At the PBE0-D3(BJ) on r2SCAN+rVV10 geometries level, the reaction Si-O + H2O → Si-OH + H-O of one molecule with one Si-O bond in amorphous SiOₓ with x = 1.5 (modelled as Si44O66) (at one 1.6 Å bond picked as typical, with the attacked Si bonded to 4 O, and the leaving O to 2 Si at an angle of 156° to the bond) (remark: the glass is a bond-switching model) shows a calculated gap of the cell at Γ (before the molecule comes) of 4.58 eV and a calculated gap of the cell at Γ (with the molecule beside it, before it reacts) of 4.42 eV. At the PBE0-D3(BJ) on r2SCAN+rVV10 geometries level, the reaction Al-O + NH3 → Al-NH2 + H-O of one molecule with one Al-O bond in amorphous Al2O3 (at one 1.77 Å bond picked as typical, with the attacked Al bonded to 4 O, and the leaving O to 3 Al at angles of 115° and 118° to the bond) (remark: a learned potential made the glass) shows a calculated gap of the cell at Γ (before the molecule comes) of 6.23 eV and a calculated gap of the cell at Γ (with the molecule beside it, before it reacts) of 6.31 eV. According to PBE0-D3(BJ) on r2SCAN+rVV10 geometries, the reaction Sr-O + H2O → Sr-OH + H-O of one molecule with one Sr-O bond in non-crystalline SrTiO$_3$ (at one 2.76 Å bond picked for a low transition state, with the attacked Sr bonded to 7 O, and the leaving O to 2 Ti and 2 Sr at angles of 93°, 95° and 135° to the bond) (remark: a learned potential made the glass) has a calculated gap of the cell at Γ (before the molecule comes) of 5.50 eV and a calculated gap of the cell at Γ (with the molecule beside it, before it reacts) of 5.47 eV. At the PBE0-D3(BJ) on r2SCAN+rVV10 geometries level, the reaction Si-O + NH3 → Si-NH2 + H-O of one molecule with one Si-O bond in Si$_{40}$O$_{40}$N$_{18}$C$_{10}$H$_{14}$ model of amorphous SiOCN with 11 at.% hydrogen (at one 1.65 Å bond picked for a low transition state and for a low product, with the attacked Si bonded to 2 O and 2 N, and the leaving O to 2 Si at an angle of 134° to the bond) (remark: the glass is a bond-switching model) shows a calculated gap of the cell at Γ (before the molecule comes) of 6.04 eV, a calculated gap of the cell at Γ (with the molecule beside it, before it reacts) of 6.04 eV, a calculated gap of the cell at Γ (at the transition state) of 6.19 eV and a calculated gap of the cell at Γ (in the product) of 6.11 eV. According to PBE0-D3(BJ) on r2SCAN+rVV10 geometries, the reaction Hf-O + HBr → Hf-Br + H-O of one molecule with one Hf-O bond in amorphous HfO2 (at one 2.21 Å bond picked for a low transition state, with the attacked Hf bonded to 7 O, and the leaving O to 3 Hf at angles of 93° and 122° to the bond) (remark: a learned potential made the glass; the molecule splits at another bond first; the attacked bond doesn't fully break) has a calculated gap of the cell at Γ (in the product) of 5.58 eV. According to PBE0-D3(BJ) on r2SCAN+rVV10 geometries, the reaction Ti-O + HF → Ti-F + H-O of one molecule with one Ti-O bond in amorphous TiO2 (at one 1.79 Å bond picked for a low product, with the attacked Ti bonded to 5 O, and the leaving O to 2 Ti at an angle of 138° to the bond) (remark: a learned potential made the glass; the attacked bond doesn't fully break) has a calculated gap of the cell at Γ (at the transition state) of 5.00 eV and a calculated gap of the cell at Γ (in the product) of 4.97 eV. At the PBE0-D3(BJ) on r2SCAN+rVV10 geometries level, the reaction Si-O + HBr → Si-Br + H-O of one molecule with one Si-O bond in Si$_{32}$C$_{16}$O$_{48}$H$_{32}$ supercell representing OSG (SiCOH) with one CH$_2$ bridge per three oxygen bridges (at one 1.62 Å bond picked as typical, with the attacked Si bonded to 4 O, and the leaving O to 2 Si at an angle of 136° to the bond) (remark: the glass is a bond-switching model) shows a calculated gap of the cell at Γ (before the molecule comes) of 7.17 eV and a calculated gap of the cell at Γ (with the molecule beside it, before it reacts) of 7.22 eV. According to PBE0-D3(BJ) on r2SCAN+rVV10 geometries, the reaction B-O + NH3 → B-NH2 + H-O of one molecule with one B-O bond in amorphous Si$_{30}$B$_8$O$_{72}$ (borosilicate glass, 4 B : 15 Si) (at one 1.36 Å bond picked as typical, with the attacked B bonded to 3 O, and the leaving O to 1 B and 1 Si at an angle of 145° to the bond) (remark: the glass is a bond-switching model) has a calculated gap of the cell at Γ (before the molecule comes) of 8.25 eV, a calculated gap of the cell at Γ (with the molecule beside it, before it reacts) of 7.83 eV, a calculated gap of the cell at Γ (at the transition state) of 7.30 eV and a calculated gap of the cell at Γ (in the product) of 7.51 eV. According to PBE0-D3(BJ) on r2SCAN+rVV10 geometries, the reaction Si-H + NH3 → Si-NH2 + H2 of one molecule with one Si-H bond in hydrogenated a-SiCN containing 39 atom % H (Si$_{36}$N$_{22}$C$_{28}$H$_{54}$ supercell) (at one 1.49 Å bond picked for a low transition state, with the attacked Si bonded to 1 H, 1 N and 2 C, and the leaving H to 1 Si) (remark: the glass is a bond-switching model; the highest of 2 saddles) has a calculated gap of the cell at Γ (at the transition state) of 5.33 eV. At the PBE0-D3(BJ) on r2SCAN+rVV10 geometries level, the reaction Si-CH3 + H2S → Si-SH + CH4 of one molecule with one Si-CH3 bond in OSG network (SiCOH) of composition Si$_{27}$C$_{18}$O$_{45}$H$_{54}$ with 1.5 silicon atoms per CH3 group (at one 1.83 Å bond picked for a low transition state, with the attacked Si bonded to 3 O and 1 C, and the leaving C to 3 H and 1 Si at angles of 111°, 111° and 111° to the bond) (remark: the glass is a bond-switching model) shows a calculated gap of the cell at Γ (before the molecule comes) of 7.88 eV, a calculated gap of the cell at Γ (with the molecule beside it, before it reacts) of 6.67 eV, a calculated gap of the cell at Γ (at the transition state) of 5.86 eV and a calculated gap of the cell at Γ (in the product) of 6.69 eV. At the PBE0-D3(BJ) on r2SCAN+rVV10 geometries level, the reaction Zn-O + H2O → Zn-OH + H-O of one molecule with one Zn-O bond in non-crystalline Zn$_2$SiO$_4$ (at one 2.07 Å bond picked as typical, with the attacked Zn bonded to 5 O, and the leaving O to 1 Si and 3 Zn at angles of 96°, 117° and 121° to the bond) (remark: a learned potential made the glass) shows a calculated gap of the cell at Γ (before the molecule comes) of 4.84 eV, a calculated gap of the cell at Γ (with the molecule beside it, before it reacts) of 4.94 eV and a calculated gap of the cell at Γ (in the product) of 4.88 eV. At the PBE0-D3(BJ) on r2SCAN+rVV10 geometries level, the reaction Zr-O + HF → Zr-F + H-O of one molecule with one Zr-O bond in non-crystalline Zr$_2$Al$_2$O$_7$ (at one 2.03 Å bond picked for a low transition state, with the attacked Zr bonded to 7 O, and the leaving O to 1 Al and 2 Zr at angles of 104° and 129° to the bond) (remark: a learned potential made the glass; the molecule falls apart with no barrier; the attacked bond doesn't fully break) shows a calculated gap of the cell at Γ (in the product) of 5.76 eV.